Calculated properties

SnCuDy (P6₃/mmc)
functional: DFT (r2SCAN)
electronic density of states at the Fermi level N(E_F): 0.27 per eV per atom

La₄GeAsS₂ (P2/m)
functional: r²SCAN+rVV10
electronic density of states at the Fermi level N(E_F): 0.27 per eV per atom

Cu4Au3Al (P4/mmm)
functional: DFT (r2SCAN)
electronic density of states at the Fermi level N(E_F): 0.27 per eV per atom

PdRh₃ (P4/mmm)
functional: DFT (r2SCAN)
electronic density of states at the Fermi level N(E_F): 1.44 per eV per atom

Al₁₁MnY (C2/m)
functional: DFT (r2SCAN)
electronic density of states at the Fermi level N(E_F): 0.40 per eV per atom

Pd₄Hf₃P₃ (Pnma)
functional: DFT (r2SCAN)
electronic density of states at the Fermi level N(E_F): 0.43 per eV per atom

ZnCuCa (Pmma)
functional: DFT (r2SCAN)
electronic density of states at the Fermi level N(E_F): 0.50 per eV per atom

CuMg₂Y₂ (Ibam)
functional: DFT (r2SCAN)
electronic density of states at the Fermi level N(E_F): 0.69 per eV per atom

MnCrP₂ (Pmc2₁)
functional: DFT (r2SCAN)
electronic density of states at the Fermi level N(E_F): 0.46 per eV per atom

Mn₅Ti₃P₄ (Pm)
functional: DFT (r2SCAN)
electronic density of states at the Fermi level N(E_F): 0.51 per eV per atom

RuNi₃La₂P₄ (P4̄m2)
functional: DFT (r2SCAN)
electronic density of states at the Fermi level N(E_F): 0.32 per eV per atom

Pr3Rh4Sn13-type Co₄Yb₃Ge₁₃
functional: DFT (r2SCAN)
electronic density of states at the Fermi level N(E_F): 0.60 per eV per atom

Al₃AuHf₂ (R3̄m)
functional: DFT (r2SCAN)
electronic density of states at the Fermi level N(E_F): 0.44 per eV per atom

AlIn₅ (P4/mmm)
functional: DFT (r2SCAN)
electronic density of states at the Fermi level N(E_F): 0.42 per eV per atom

Pt₃SrSi₂ (P6₃/mmc)
functional: DFT (r2SCAN)
electronic density of states at the Fermi level N(E_F): 0.39 per eV per atom

Ti₃Zr₃N (Fd3̄m)
functional: DFT (r2SCAN)
electronic density of states at the Fermi level N(E_F): 0.77 per eV per atom

Y3Mg3ZnGa2 (P-62m)
functional: DFT (r2SCAN)
electronic density of states at the Fermi level N(E_F): 0.39 per eV per atom

Ga₅Mn₂Ti₄ (P2/m)
functional: DFT (r2SCAN)
electronic density of states at the Fermi level N(E_F): 0.53 per eV per atom

Sn₅In₂Ir₅ (I4mm)
functional: DFT (r2SCAN)
electronic density of states at the Fermi level N(E_F): 0.54 per eV per atom

Ga₆PdRu₅ (Immm)
functional: DFT (r2SCAN)
electronic density of states at the Fermi level N(E_F): 0.45 per eV per atom

SnSc₆P₂Se₃ (C2/m)
functional: DFT (r2SCAN)
electronic density of states at the Fermi level N(E_F): 0.38 per eV per atom

NiBaSi₃ (Cmcm)
functional: DFT (r2SCAN)
electronic density of states at the Fermi level N(E_F): 0.37 per eV per atom

Ta₃Ti (P4/mmm)
functional: DFT (r2SCAN)
electronic density of states at the Fermi level N(E_F): 1.32 per eV per atom

Al₃Hf₂ (P4/m)
functional: DFT (r2SCAN)
electronic density of states at the Fermi level N(E_F): 0.47 per eV per atom

Bi2Ge3S6 (R3m)
functional: r²SCAN+rVV10
electronic density of states at the Fermi level N(E_F): 0.16 per eV per atom

GaZr₅ (P4/mmm)
functional: DFT (r2SCAN)
electronic density of states at the Fermi level N(E_F): 1.13 per eV per atom

Zr₆CN₅ (C2/m)
functional: DFT (r2SCAN)
electronic density of states at the Fermi level N(E_F): 0.27 per eV per atom

Sc2Ru5ZnSi2 (P4/mbm)
functional: DFT (r2SCAN)
electronic density of states at the Fermi level N(E_F): 0.57 per eV per atom

YSr₅Te₆ (C2/m)
functional: r²SCAN+rVV10
electronic density of states at the Fermi level N(E_F): 0.25 per eV per atom

Ga₂Zn₅ (I4/mmm)
functional: DFT (r2SCAN)
electronic density of states at the Fermi level N(E_F): 0.28 per eV per atom

PdCaSr (P2₁/c)
functional: DFT (r2SCAN)
electronic density of states at the Fermi level N(E_F): 0.48 per eV per atom

Nb₂TaC₂ (R3̄m)
functional: DFT (r2SCAN)
electronic density of states at the Fermi level N(E_F): 0.32 per eV per atom